First-principles data

Formula & Case & Functional & Remark & Result \\
\hline
dehydrated amorphous SiO$_2$ with strained, exposed Si sites and 1.4 free OH/nm² & C atom (in C5H9O2; bonded to 3 H and C; one of 3 alike) of reacted tBuCOOH (split into C5H9O2 (on Si) and H (on O)), surface coverage 0.69 nm⁻² & PBEsol ΔSCF on r2SCAN+rVV10 geometries & not checked against measurements; one small patch, and a learned potential made the glass; the surface is metastable, as it has a lower form; other products may be lower & core-level C 1s binding-energy shift (relative to C bonded to 3 H and C in gaseous tBuCOOH) 0.00 eV \\
bare (0001)-oriented ruthenium surface & C atom (bonded to H, 2 C and Hf; one of 9 alike) of intact adsorbed HfCp2Cl2, surface coverage 0.99 nm⁻² & PBEsol ΔSCF on r2SCAN+rVV10 geometries & not checked against measurements; at best metastable, as a reacted form is lower & core-level C 1s binding-energy shift (relative to C bonded to H, 2 C and Hf in gaseous HfCp2Cl2, after adding the adsorbate-free surface's work function) -0.65 eV \\
a-HfO$_2$ functionalized with OH at 6.7 groups/nm² & C atom (bonded to 3 H and C; one of 3 alike) of intact adsorbed tBuCOOH, surface coverage 0.84 nm⁻² & PBEsol ΔSCF on r2SCAN+rVV10 geometries & not checked against measurements; one small patch, and a learned potential made the glass; at best metastable, as a reacted form is lower & core-level C 1s binding-energy shift (relative to C bonded to 3 H and C in gaseous tBuCOOH) -1.15 eV \\
bare (110)-oriented molybdenum surface & C atom (bonded to 2 H, N and C; one of 2 alike) of intact adsorbed SiMe3(NEt2), surface coverage 0.89 nm⁻² & r2SCAN ΔSCF on r2SCAN+rVV10 geometries & not checked against measurements & core-level C 1s binding-energy shift (relative to C bonded to 2 H, N and C in gaseous SiMe3(NEt2), after adding the adsorbate-free surface's work function) -0.47 eV; initial-state part of the C 1s shift (relative to C bonded to 2 H, N and C in gaseous SiMe3(NEt2), after adding the adsorbate-free surface's work function) 1.98 eV; final-state (screening) part of the C 1s shift (relative to C bonded to 2 H, N and C in gaseous SiMe3(NEt2), after adding the adsorbate-free surface's work function) -2.45 eV \\
sapphire (Al$_2$O$_3$) & substitutional F on the O site adjacent to substitutional C on the Al site, charge 0, atom: C with 3 O at 1.49 to 1.52 Å and 1 Al at 2.11 Å, part of the defect & PBEsol ΔSCF on r2SCAN geometries & such values missed their lab check; less sure, as charge may have moved towards the hole & core-level C 1s binding-energy shift (relative to C on Al's site at charge +1) -3.86 eV \\
Si(100)-(2×1):H with H–Si–Si–H dimers & C atom (in C11H21O2; bonded to 2 C and O) of reacted 2,2,6,6-tetramethyl-3,5-heptanedione (enol) (turned into C11H21O2 (with H from the slab, on Si)), surface coverage 0.42 nm⁻² & r2SCAN ΔSCF on r2SCAN+rVV10 geometries & not checked against measurements; other products may be lower & core-level C 1s binding-energy shift (relative to C bonded to O and 2 C in gaseous Hthd, 1.32, 1.37 and 1.51 Å from its heavy neighbours) -1.75 eV; initial-state part of the C 1s shift (relative to C bonded to O and 2 C in gaseous Hthd, 1.32, 1.37 and 1.51 Å from its heavy neighbours) -0.67 eV; final-state (screening) part of the C 1s shift (relative to C bonded to O and 2 C in gaseous Hthd, 1.32, 1.37 and 1.51 Å from its heavy neighbours) -1.08 eV \\